DFT results

DFT-r2SCAN predicts that an extra F atom in amorphous Ta36Si14N50 (mean over cells) (remark: not checked against measurements; a cell of the glass isn't fully settled; a most stable site has a host atom moved to another place, and a lower one may have been missed; a learned potential made the glass) has a zero-point correction to the solution energy at the most stable site (from F2 gas) of 0.03 eV. DFT-r2SCAN gives an added fluorine atom in amorphous W2C (averaged over the simulated samples) (remark: not checked against measurements; the glass itself settled at a site, which makes this unsure; a most stable site has a host atom moved to another place, and a lower one may have been missed; the search's rougher settings may have chosen the wrong site or path; a learned potential made the glass) a zero-point correction to the solution energy at the most stable site (from F2 gas) of 0.03 eV. DFT-r2SCAN predicts that an added oxygen atom in amorphous Ti47N33O20 (averaged over the simulated samples) (remark: not checked against measurements; the glass itself settled at a site, which makes this unsure; a cell of the glass isn't fully settled; a most stable site has a host atom moved to another place, and a lower one may have been missed; a learned potential made the glass) has a zero-point correction to the solution energy at the most stable site (from triplet O2 gas) of 0.03 eV. DFT-r2SCAN predicts that an added oxygen atom in amorphous Ti60Ni40 (averaged over the simulated samples) (remark: not checked against measurements; a learned potential made the glass) has a zero-point correction to the solution energy at the most stable site (from triplet O2 gas) of 0.03 eV, a zero-point correction to the activation energy of permeation (from triplet O2 gas) of 0.01 eV and a zero-point correction to the activation energy of diffusion of -0.02 eV.